Computed values

Formula  Space group  Case  Functional  Surface energy [J/m²]
Ba3AlBi3 intermetallic  Cmce  (2 0 3) facet  r2SCAN+rVV10  0.53
NbNi6As (niobium nickel arsenide)  Pm-3m  (1 1 0) facet, non-spin-polarized  r2SCAN meta-GGA  1.92
(11-20) wurtzite aluminum phosphide surface  P63mc  -  r2SCAN+rVV10  1.07
Ta3B2 (tantalum boride)  P4/mbm  (2 1 0) facet  r2SCAN meta-GGA  3.57